MnFe4 (I4/mmm), +2% biaxial strain in the (001) plane by CHGNet 0.3.0 (machine-learned potential) (remark: doubtful: it relaxed to a cell whose proportions differ from the given one's by over 8%) => volume 10.9 Å³/atom